Simulation summary

monoclinic MgFeGe<sub>2</sub>O<sub>6</sub> (C2/c) | r2SCAN, calibrated | ⁵⁷Fe Mössbauer isomer shift δ 1.09 mm/s